Simulation summary

PBEsol+DMFT run on NbPd6Au2 (Immm) finished: maximum long-time d-shell magnetic moment in the paramagnetic phase = 0.086 μB, maximum short-time (τ = 0) d-shell moment = 1.738 μB, m*/m_band = 1.078
PBEsol+DMFT run on LiNbO3-type MgTiO3 (R3c) finished: maximum long-time d-shell magnetic moment in the paramagnetic phase = 0.024 μB, maximum short-time (τ = 0) d-shell moment = 1.173 μB
PBEsol+DMFT run on HfNi2Ga (Fm-3m), (110) surface, 4.2 Å film finished: maximum long-time d-shell magnetic moment in the paramagnetic phase = 0.054 μB, maximum short-time (τ = 0) d-shell moment = 1.017 μB, m*/m_band = 1.105
PBEsol+DMFT run on Ba2LaRuO6 (barium lanthanum ruthenium oxide) (R-3, no. 148) (remark: not the ground state) finished: maximum long-time d-shell magnetic moment in the paramagnetic phase = 2.389 μB, maximum short-time (τ = 0) d-shell moment = 2.700 μB
PBEsol+DMFT run on V2CoNi2Si4 (vanadium cobalt nickel silicide) (P3m1, no. 156) finished: maximum long-time d-shell magnetic moment in the paramagnetic phase = 0.942 μB, maximum short-time (τ = 0) d-shell moment = 2.140 μB, m*/m_band = 1.683
PBEsol+DMFT run on Ti2WMn3 intermetallic (P4/mmm, no. 123), neutral Va_Mn (8-fold site), 24-site supercell finished: maximum long-time d-shell magnetic moment in the paramagnetic phase = 1.004 μB, maximum short-time (τ = 0) d-shell moment = 2.186 μB
PBEsol+DMFT run on TbFe4Al8 (I4/mmm), neutral Fe vacancy, 26-atom cell finished: maximum long-time d-shell magnetic moment in the paramagnetic phase = 1.069 μB, maximum short-time (τ = 0) d-shell moment = 1.935 μB
PBEsol+DMFT run on VNi3Se4 (P-43m), Pt substituting for Ni, 1 in 12 finished: maximum long-time d-shell magnetic moment in the paramagnetic phase = 0.251 μB, maximum short-time (τ = 0) d-shell moment = 1.836 μB
PBEsol+DMFT run on SrCrNiP2 (strontium chromium nickel phosphide) (I-4m2, no. 119), Co_Cr, on 1 of 5 sublattice sites finished: maximum long-time d-shell magnetic moment in the paramagnetic phase = 0.531 μB, maximum short-time (τ = 0) d-shell moment = 2.061 μB
PBEsol+DMFT run on Cs2PdBi2 intermetallic (Cmcm, no. 63) finished: maximum long-time d-shell magnetic moment in the paramagnetic phase = 0.005 μB, maximum short-time (τ = 0) d-shell moment = 0.609 μB
PBEsol+DMFT run on CrIrCo2 intermetallic (Cmcm, no. 63), (010) slab, slab thickness = 8.8 Å finished: maximum long-time d-shell magnetic moment in the paramagnetic phase = 2.250 μB, maximum short-time (τ = 0) d-shell moment = 2.969 μB
PBEsol+DMFT run on Cu3InO6 (Cmmm), Cd substituting for Cu (4-fold site), 1 in 9 finished: maximum long-time d-shell magnetic moment in the paramagnetic phase = 0.374 μB, maximum short-time (τ = 0) d-shell moment = 0.997 μB
PBEsol+DMFT run on B-O5V2 (C2/c, no. 15), C_O (site 1 of 3), x_C = 5% finished: maximum long-time d-shell magnetic moment in the paramagnetic phase = 0.216 μB, maximum short-time (τ = 0) d-shell moment = 1.527 μB
PBEsol+DMFT run on Ba2FeTaO6 (barium iron tantalum oxide) (P4/mmm, no. 123), N_O (next to 2 Ta), on 1 of 24 sublattice sites (remark: not the ground state) finished: maximum long-time d-shell magnetic moment in the paramagnetic phase = 4.475 μB, maximum short-time (τ = 0) d-shell moment = 4.533 μB
PBEsol+DMFT run on Ir12Co2Ru intermetallic (I4/m, no. 87) finished: maximum long-time d-shell magnetic moment in the paramagnetic phase = 0.539 μB, maximum short-time (τ = 0) d-shell moment = 1.581 μB, m*/m_band = 1.254
PBEsol+DMFT run on AgInSe2 (silver indium selenide) (R-3m, no. 166), Mn_Ag, x_Mn = 14.3% finished: maximum long-time d-shell magnetic moment in the paramagnetic phase = 4.796 μB, maximum short-time (τ = 0) d-shell moment = 4.818 μB
PBEsol+DMFT run on CV2 (P-3m1, no. 164), Se_C, on 1 of 9 sublattice sites finished: maximum long-time d-shell magnetic moment in the paramagnetic phase = 0.115 μB, maximum short-time (τ = 0) d-shell moment = 1.816 μB
PBEsol+DMFT run on BaNi4O8 (barium nickel oxide) (R-3m, no. 166), Br_Ni (site 2 of 2), on 1 of 8 sublattice sites finished: maximum long-time d-shell magnetic moment in the paramagnetic phase = 1.799 μB, maximum short-time (τ = 0) d-shell moment = 1.857 μB
PBEsol+DMFT run on MoGaO4 (molybdenum gallium oxide) (I41md, no. 109), (110) slab, slab thickness = 9.2 Å finished: maximum long-time d-shell magnetic moment in the paramagnetic phase = 1.492 μB, maximum short-time (τ = 0) d-shell moment = 2.029 μB
PBEsol+DMFT run on NbFeS5 (niobium iron sulfide) (P21/m, no. 11), 2D slab, 1 monolayer finished: maximum long-time d-shell magnetic moment in the paramagnetic phase = 1.177 μB, maximum short-time (τ = 0) d-shell moment = 1.961 μB, m*/m_band = 2.259
PBEsol+DMFT run on Sr3Ti2O6 (strontium titanium oxide) (I4/mmm, no. 139) finished: maximum long-time d-shell magnetic moment in the paramagnetic phase = 0.209 μB, maximum short-time (τ = 0) d-shell moment = 1.318 μB, m*/m_band = 1.319
PBEsol+DMFT run on Br2ITi (Ama2, no. 40) finished: maximum long-time d-shell magnetic moment in the paramagnetic phase = 0.667 μB, maximum short-time (τ = 0) d-shell moment = 1.498 μB
PBEsol+DMFT run on Ir4CoAl5 intermetallic (P4/mmm, no. 123), Fe_Co, on 1 of 4 sublattice sites finished: maximum long-time d-shell magnetic moment in the paramagnetic phase = 0.295 μB, maximum short-time (τ = 0) d-shell moment = 1.593 μB
PBEsol+DMFT run on MnCoNi2 intermetallic (P4/mmm, no. 123), Ti_Mn, on 1 of 8 sublattice sites finished: maximum long-time d-shell magnetic moment in the paramagnetic phase = 3.367 μB, maximum short-time (τ = 0) d-shell moment = 3.568 μB